[r2SCAN] ZrCu4Zn5 [P4/mmm]: distance between the nearest copper and zinc atoms = 2.53 Å, distance between the nearest zirconium and zinc atoms = 2.91 Å
[r2SCAN] InAg2 [Cmcm]: closest Ag–Ag contact distance = 2.92 Å, distance between the nearest silver and indium atoms = 2.95 Å
[r2SCAN] ordered TaW0.8Mo0.2 [P4/mmm]: distance between the nearest tantalum and molybdenum atoms = 2.79 Å, distance between the nearest tantalum and tungsten atoms = 2.79 Å
[r2SCAN+rVV10] V2TaTe6 [C2/m]: distance between the nearest vanadium and tellurium atoms = 2.65 Å, distance between the nearest tantalum and tellurium atoms = 2.75 Å
[r2SCAN] CrTi3C2As2 [P3m1]: distance between the nearest chromium and carbon atoms = 2.14 Å, distance between the nearest titanium and carbon atoms = 2.14 Å, distance between the nearest chromium and arsenic atoms = 2.50 Å, distance between the nearest titanium and arsenic atoms = 2.60 Å
[r2SCAN+rVV10] MnBiSe2 [R-3m]: distance between the nearest manganese and selenium atoms = 2.54 Å, distance between the nearest bismuth and selenium atoms = 2.90 Å
[r2SCAN] CrVP2 [P-3m1]: distance between the nearest chromium and phosphorus atoms = 2.41 Å, distance between the nearest vanadium and phosphorus atoms = 2.44 Å
[r2SCAN] NiHoGe2 [Cmcm]: distance between the nearest nickel and germanium atoms = 2.27 Å, distance between the nearest holmium and germanium atoms = 3.09 Å
[r2SCAN] Al4Rh5Ti [P4/mmm]: distance between the nearest rhodium and aluminum atoms = 2.56 Å, distance between the nearest titanium and rhodium atoms = 2.72 Å
[r2SCAN] Hf3Cu3S8 [R-3m]: distance between the nearest copper and sulfur atoms = 2.28 Å, distance between the nearest hafnium and sulfur atoms = 2.53 Å
[r2SCAN+rVV10] C5H4ClN3O2 [Pnma]: distance between the nearest hydrogen and nitrogen atoms = 1.01 Å, distance between the nearest carbon and hydrogen atoms = 1.08 Å, distance between the nearest oxygen and nitrogen atoms = 1.23 Å, distance between the nearest carbon and nitrogen atoms = 1.32 Å, distance between the nearest carbon and chlorine atoms = 1.73 Å
[r2SCAN] Al2Sr3Si2 [Immm]: distance between the nearest aluminum and silicon atoms = 2.52 Å, distance between the nearest strontium and aluminum atoms = 3.32 Å
[r2SCAN+rVV10] ZnBa2SbS5 [Cmc21]: distance between the nearest zinc and sulfur atoms = 2.26 Å, distance between the nearest antimony and sulfur atoms = 2.50 Å, distance between the nearest barium and sulfur atoms = 3.06 Å
[r2SCAN] Ti2Pd3Cu2 [C2/m]: closest Cu–Cu contact distance = 2.58 Å, distance between the nearest palladium and copper atoms = 2.62 Å, distance between the nearest titanium and palladium atoms = 2.64 Å
[r2SCAN] EuCl2F [C2/c]: distance between the nearest europium and fluorine atoms = 2.22 Å, distance between the nearest europium and chlorine atoms = 2.84 Å
[r2SCAN+rVV10] NdTlBr4 [C2/c]: distance between the nearest neodymium and bromine atoms = 2.82 Å, distance between the nearest thallium and bromine atoms = 3.22 Å